Computed values

formula & symmetry & case & method & remark & site spin magnetisation (Voronoi-cell integration) [electrons] \\
\hline
HfO2 (hafnium(IV) oxide) & Pca2_1, #29 & oxygen divacancy (v_O–v_O), charge -1, spin 1/2, on the O site with 4 Hf at a mean 2.18 Å and the O site with 4 Hf at a mean 2.18 Å, about C1 symmetry, nucleus: Hf with 6 O at 2.06 to 2.22 Å, 3.4 Å from the atom with the most spin & r2SCAN on HSE06 geometries & this charge is never the stable one; the electron may be partly the host's own & 0.046 \\